Computed values

| formula | symmetry | method | result |
|---|---|---|---|
| GaAuCu₂ | Pmmn, #59 | r2SCAN meta-GGA | formation energy per atom -0.12 eV/atom |
| Mn₂Se₃S | Pm, #6 | r2SCAN+rVV10 | plasma energy ħω_p 2.04 eV; root mean square (RMS) electron velocity on the Fermi surface 3.67 ×10⁵ m/s; electrical resistivity times electron MFP 46.3 ×10⁻¹⁶ Ω m²; minimum plasma frequency 2.00 eV; Drude plasma energy (maximum over directions) 2.09 eV; resistivity–mean free path product along the best axis 42.2 ×10⁻¹⁶ Ω m² |
| Al₄CuCa | Cmcm, #63 | r2SCAN meta-GGA | hyperbolic window width 0.00 eV; interband ε_2 averaged over 800–2500 nm 43 |
| Fe₃Ba₃O₈ | Amm2, #38 | r2SCAN+U | average Bader charge of Ba 1.58 e; average Bader charge of Fe 1.80 e; average Bader charge of O -1.27 e |
| ZrY₃Sb₄ | P2/c, #13 | r2SCAN+rVV10 | EFG V_zz (Zr) 0.77 ×10²¹ V/m²; (V_xx − V_yy)/V_zz at the Zr site 0.09; magnitude of e²qQ/h at the Zr site 3.29 MHz; highest Zr NQR frequency 0.987 MHz |
| CsCl-type CeP | - | r2SCAN meta-GGA | average Bader charge of Ce 1.50 e; average Bader charge of P -1.50 e |
| VAuLi₂O₂ | P-3m1, #164 | HSE06 hybrid DFT | calculated energy gap 0.00 eV |
| AgTmGe | P-62m, #189 | r2SCAN meta-GGA | Tm 5d contribution to N(E_F) in states per eV per Tm atom 0.19; Ag 4d contribution to N(E_F) in states per eV per Ag atom 0.015; Ge 4s contribution to N(E_F) in states per eV per Ge atom 0.002; Ge 4p contribution to N(E_F) in states per eV per Ge atom 0.067 |